Simulation summary

r2SCAN predicts that hexagonal SiP2O7 (#176) has an average LO phonon energy of 110 meV.
r2SCAN predicts that InNbO3 (R-3) has an average LO phonon energy of 51 meV.
r2SCAN predicts that Sr3WN4 (Pmn21) has an average LO phonon energy of 50 meV.
r2SCAN predicts that orthorhombic In2GeS4 (#62) has an average LO phonon energy of 34 meV.
r2SCAN+rVV10 and r2SCAN gives CuAlBr4 (P-42c) an average LO phonon energy of 24 meV.
r2SCAN+rVV10 and r2SCAN gives orthorhombic BaB2Se4 (#66) an average LO phonon energy of 24 meV.
r2SCAN+rVV10 and r2SCAN predicts that Sr6N2Te3 (R-3c) has an average LO phonon energy of 32 meV.
r2SCAN predicts that orthorhombic IrGaS (#31) has an average LO phonon energy of 24 meV.